First-principles data

cubic lanthanum oxide, point defect Nb_La, on the 24d site with 6 O neighbours at a mean 2.45 Å; r²SCAN with HSE06 band edges (remark: a charge may not be stable); lowest stable net charge -2 e
wurtzite aluminum nitride, nearest-neighbor C_N–B_Al pair, charge +2, Cs symmetry, atom: the defect's C, with 1 B, 1 N and 2 Al as neighbours; r2SCAN meta-GGA; largest wavenumber from the one-atom partial Hessian (rest of the lattice frozen) 876 1/cm; ν̃_E (intermediate-stiffness axis, all other atoms fixed) 527 1/cm; Einstein-oscillator wavenumber ν̃_E for one atom vibrating along its axis of smallest force constant in an otherwise rigid lattice 437 1/cm
the reaction Ir(hfac)(CO)2* + H* → Ir(CO)2* + Hhfac* on Ir(211) precovered with 5.5 H per nm², 1.82 nm² cell, Hhfac: hexafluoroacetylacetone (enol), hfac: hexafluoroacetylacetonate; rev-vdW-DF2; d(Ir–O) at the transition state for the bond being cleaved 2.99 Å; O-H bond length in the transition state (forming bond) 1.22 Å; imaginary frequency of the transition state (magnitude, rigid slab) 1167 1/cm; net QTAIM charge on the adsorbate in the transition state -0.53 e; ZPE difference between transition state and initial state -0.07 eV
Ge_Ga point defect close to the interface of amorphous Al2O3 on amorphous InGaZnO4, 0.2 Å into the amorphous InGaZnO4 from interface 2, at a site bonded to 5 O, Fermi level at the VBM of amorphous InGaZnO4, against Ge and α-Ga; r2SCAN meta-GGA (remark: one site in one model; not checked against measurements); defect formation energy E_f for q = +1 -0.85 eV